Calculated properties

BaWO₄ (P2₁/m), (001) slab, 21.8-Å-thick slab | SOGGA | calculated minimum direct band gap: 2.496 eV